DFT results

Formula  Symmetry  Case  Method  Lowest optical phonon frequency at Γ (imaginary shown as negative) [cm⁻¹]
PtCoSi  F-43m, cubic  -  DFT-PBE  222.7
BiPO5  Cc, monoclinic  -  DFT-PBE  65.56
trigonal Se  P3221, trigonal  +4.5% shear strain between [1-100] and [0001]  DFT (LDA)  127.6
ordered Ge0.875Sn0.125  P3m1, trigonal  +3% biaxial strain in the (0001) plane  DFT-PBE  39.78